Q: What does r²SCAN give for cubic Y4Rh7P6 in Im-3m?
A: The main component V_zz of the EFG tensor at Y is 12.3 ×10²¹ V/m², the asymmetry parameter η of the Y EFG tensor is 0.00, the main component V_zz of the EFG tensor at P is 2.39 ×10²¹ V/m² and the asymmetry parameter η of the P EFG tensor is 0.00.

Task: estimate the r²SCAN result for SrNi6Cu6 in Immm.
Answer: main component V_zz of the EFG tensor at Sr 0.96 ×10²¹ V/m², asymmetry parameter η of the Sr EFG tensor 0.85, absolute value of eQV_zz/h at the strontium nucleus 7.09 MHz and frequency of the uppermost Sr NQR line 1.11 MHz

Q: What does r²SCAN give for orthorhombic HfPSe in Immm?
A: The main component V_zz of the EFG tensor at Se is -2.06 ×10²¹ V/m² and the asymmetry parameter η of the Se EFG tensor is 0.90.

Q: What does r²SCAN give for hexagonal ScZr5Ga3 in P63/mcm?
A: The main component V_zz of the EFG tensor at Sc is 1.04 ×10²¹ V/m², the asymmetry parameter η of the Sc EFG tensor is 0.00, the absolute value of eQV_zz/h at the scandium nucleus is 5.53 MHz, the frequency of the uppermost Sc NQR line is 1.18 MHz, the main component V_zz of the EFG tensor at Ga is 1.52 ×10²¹ V/m² and the asymmetry parameter η of the Ga EFG tensor is 0.62.

Task: estimate the r²SCAN+rVV10 result for triclinic C10H13NO3 in P-1.
Answer: main component V_zz of the EFG tensor at N -4.58 ×10²¹ V/m², asymmetry parameter η of the N EFG tensor 0.39, absolute value of eQV_zz/h at the nitrogen nucleus 2.26 MHz and frequency of the uppermost N NQR line 1.92 MHz

Q: What does r²SCAN give for tetragonal CrMnAl2 in P4mm?
A: The main component V_zz of the EFG tensor at Cr is -1.15 ×10²¹ V/m², the asymmetry parameter η of the Cr EFG tensor is 0.00, the absolute value of eQV_zz/h at the chromium nucleus is 4.17 MHz, the frequency of the uppermost Cr NQR line is 2.08 MHz, the main component V_zz of the EFG tensor at Mn is 0.34 ×10²¹ V/m² and the asymmetry parameter η of the Mn EFG tensor is 0.00.

Task: estimate the r²SCAN+rVV10 result for Ba6P2NBr3 in C2/m.
Answer: main component V_zz of the EFG tensor at P 1.32 ×10²¹ V/m², asymmetry parameter η of the P EFG tensor 0.02, main component V_zz of the EFG tensor at N 0.49 ×10²¹ V/m², asymmetry parameter η of the N EFG tensor 0.19, absolute value of eQV_zz/h at the nitrogen nucleus 0.243 MHz and frequency of the uppermost N NQR line 0.193 MHz

Q: What does r²SCAN give for trigonal LuH3 in P-3c1?
A: The main component V_zz of the EFG tensor at Lu is 8.86 ×10²¹ V/m², the asymmetry parameter η of the Lu EFG tensor is 0.23, the absolute value of eQV_zz/h at the lutetium nucleus is 748 MHz and the frequency of the uppermost Lu NQR line is 159 MHz.